Simulation summary

HSE run on C on Hf's site near the interface of monoclinic HfO2(001) on amorphous SiO2, 0.4 Å into the monoclinic HfO2 from interface 2, at a site bonded to 7 O (remark: one site in one model; a metastable level; includes a wider rearrangement of the stack; this method missed its lab check) finished: trap energy above the monoclinic HfO2 valence band, +1/0 transition = 1.02 eV, energy of the monoclinic HfO2 CBM above the (+1/0) defect transition level = 4.66 eV, +1/0 trap level above the valence band edge of amorphous SiO2 = 1.63 eV, conduction band minimum of amorphous SiO2 minus the (+1/0) charge transition level = 5.84 eV, trap energy above the monoclinic HfO2 valence band, 0/-1 transition = 5.48 eV, energy of the monoclinic HfO2 CBM above the (0/-1) defect transition level = 0.20 eV